Within PBEsol ΔSCF on r2SCAN+rVV10 geometries, a C atom (in C6H5CoO; bonded to H, 2 C and Co; one of 5 alike) of the adsorbed product of the step CoCp(CO)2 → Co(C5H5)(CO)* + CO* on clean Rh(111) surface (1.01 nm⁻² coverage) (remark: not checked against measurements; the product may have lower forms; a charge-transfer final state, so the main line may lie higher) is found to have a core-level C 1s binding-energy shift (relative to C bonded to H, 2 C and Co in gaseous CoCp(CO)2, after adding the adsorbate-free surface's work function) of -1.28 eV.
A Ga atom (neighbours O at 1.84, 1.85, 1.86 and 1.93 Å; nearest metal Zn at 2.92 Å; 4.05 Å from the defect) at an O vacancy (charge +1; the missing O was bonded to 1 In and 2 Ga; nearest metals Ga at 1.5 Å, Ga at 1.7 Å, In at 2.4 Å, In at 3.4 Å and In at 3.7 Å) in amorphous InGaZnO4 cooled from the melt at 270 K/ps was studied in r2SCAN meta-GGA (remark: a learned potential made the glass; this form is never the stable one in HSE06), where its s-channel spin population in the atom's projector augmented-wave sphere equals 0.005 electrons, its l = 1 projected spin population in the atom's PAW augmentation sphere equals 0.006 electrons and its d spin density integrated over the atom's PAW sphere equals 0.002 electrons.